formula, symmetry, case, functional, result
Y2Te5, Cmcm, -, r2SCAN+rVV10, formation energy -1.21 eV/atom
HoZr3Ir2(010) surface, Pmc21, -, DFT (r2SCAN), F adsorption energy (r2SCAN) -3.205 eV
MnIr2(111) surface, Cm, -, DFT (r2SCAN), surface energy per unit area 2.39 J m⁻²
Ga4SnO8, C2/m, -, DFT (r2SCAN), self-trapped hole level depth 1.95 eV; self-trapping energy for holes 0.79 eV; O-site self-trapped hole (STH) level above the valence band edge 1.95 eV
pyrochlore lutetium stannate, -, -, r2SCANh, formation energy -2.80 eV/atom
Y16SnRu15O48, P-1, -, DFT (r2SCAN), cell volume per atom 11.5 Å^3/atom
CuCdAlTe3, Cm, -, DFT (r2SCAN), bulk elastic modulus 49 GPa
Cu2CdSiS4, Pmn21, -, DFT (r2SCAN), bulk elastic modulus 80 GPa
CuSn2, Fm-3m, -, r2SCAN+rVV10, density 7.65 g/cm³; ΔE vs. competing phases 73 meV atom⁻¹; cohesive energy (E_coh) 3.62 eV/atom; density of states at the Fermi level 0.35 per eV per atom
IrBe15Sn16As32, P1, -, DFT (r2SCAN), density 5.36 g/cm³; ΔE vs. competing phases 42 meV atom⁻¹; cohesive energy (E_coh) 3.47 eV/atom; density of states at the Fermi level 0.04 per eV per atom
GaHf6N3, P21/m, (20-1) surface, DFT-LDA, surface energy per unit area 1.80 J m⁻²
YZr3N4, Pm-3m, -, DFT (PBEsol), cell volume per atom 12.3 Å^3/atom
Lu3Pd2Ga9, Immm, (012) surface, DFT (PBEsol), work function φ 4.06 eV
CaNi3Ga2, P6/mmm, -, "r2SCAN+rVV10, Reuss's bound at 300 K", r2SCAN Reuss-averaged bulk modulus at 300 K 115.6 GPa
K2AgVSe4, Fddd, -, G₀W₀@r2SCAN (with r2SCAN's spin-orbit coupling added), lowest direct bandgap relative to the fundamental bandgap (one-shot GW with spin-orbit interaction) 0.08 eV
Ca2Rh12Ge7, P-6, -, DFT (r2SCAN), cell volume per atom 15.6 Å^3/atom